CoFe2O4 (cobalt ferrite) (Fd-3m); LDA; DOS within ~0.4 eV of EF: 0.925 states/eV per atom; spin polarization ratio near the Fermi energy: -87.73 %; max. atomic spin moment ms: 2.102 Bohr magnetons
SrAl2TiO6 (P4/mmm); MACE-MPA-0 (machine-learned potential); G_VRH: 104.4 GPa; Young's modulus E in the Hill approximation: 263.4 GPa; C11: 326.1 GPa; C12: 132.8 GPa; C13: 96.66 GPa; C33: 351.9 GPa
MnFe3 (P2/m), shear strain of +1.12% between the [001] and [010] directions; LDA (VWN); DOS within ~0.2 eV of EF: 1.173 states/eV per atom; ⟨vF⟩: 2.577 10⁵ m/s; spin polarization ratio near the Fermi energy: 36.80 %; max. atomic spin moment ms: 2.064 Bohr magnetons
TiIrAl2 (I4/mmm); LDA; DOS within ~0.2 eV of EF: 0.911 states/eV per atom; ⟨vF⟩: 2.530 10⁵ m/s; spin polarization ratio near the Fermi energy: 70.45 %; max. atomic spin moment ms: 1.019 Bohr magnetons
ordered GeZr0.5Hf0.5O3 (P4/mmm); LDA (remark: doubtful); average electron effective mass: 0.28 m_0
SnGeO2S2 (Cmmm), at 8 GPa; MACE-MPA-0 (machine-learned potential); average volume per atom: 15 Å^3/atom
skutterudite-type NiSb3; SevenNet-l3i5 (machine-learned potential); ΔHf: -0.2 eV per atom
Cu2FCl (P4/mmm); LDA (remark: doubtful); DOS within ~0.2 eV of EF: 0.043 states/eV per atom
manganese aluminum boride MAB phase (Cmmm), -1.2% [100] uniaxial strain; CHGNet 0.3.0 (machine-learned potential); strain energy: 0.796 meV atom⁻¹; longitudinal stress in uniaxial tension (+) or compression (−): -2.328 GPa
ordered Ta0.5Nb0.5Co3 (P-6m2), -0.75% [11-20] uniaxial strain; PET-OMat-S (machine-learned potential); average volume per atom: 12 Å^3/atom
Au (Im-3m); EAM (force field); C11: 148.7 GPa; C12: 156.6 GPa; C44: 53.32 GPa
SrPt2BiP (I4mm); PBEsol; ΔHf: -0.6 eV per atom